DFT results

Task: estimate the HSE06 on r2SCAN geometries result for gallium interstitial at the extrinsic Frank partial in Si in Fd-3m (Burgers vector 1/3⟨111⟩, line along ⟨110⟩, fault plane (111), core structure: 5/7 ring, with every atom fourfold, one defect per 15.4 Å of line) (remark: the same calculation in r2SCAN missed its lab check).
Answer: defect–dislocation interaction energy, attraction counted as positive, Fermi energy 0.19 eV above the valence band edge 1.51 eV and defect–dislocation interaction energy, attraction counted as positive, Fermi energy 0.8 eV above the valence band edge 1.91 eV

Task: estimate the HSE06 on r2SCAN geometries result for O_C substitutional defect at a 90° Shockley partial with C core in SiC in F-43m (Burgers vector 1/6⟨112⟩, line along ⟨110⟩, glide plane (111), core structure: glide set, with the double-period reconstruction, one defect per 12.3 Å of line) (remark: the same calculation in r2SCAN missed its lab check in Si).
Answer: Eb to the dislocation (Eb > 0 attractive), EF at midgap, q_core = 0, q_bulk = +2 1.75 eV, segregation energy to the dislocation for charge state +2, sign chosen so that positive means attraction 0.49 eV and segregation energy to the dislocation for charge state 0, sign chosen so that positive means attraction 3.59 eV

Task: estimate the DFT-r2SCAN result for interstitial Ti at the perfect screw dislocation in Ge in Fd-3m (Burgers vector 1/2⟨110⟩, line along ⟨110⟩, core structure: glide set, reconstructed with a double period, one defect per 16.1 Å of line) (remark: this method missed its lab check in Si; the core shifts or is rebuilt, so it depends on the defects' spacing; the clean dislocation would itself be charged).
Answer: binding energy to the dislocation, positive if they attract, Fermi level 48% of the way up the gap, charge -1 at the core and +1 in the bulk 1.20 eV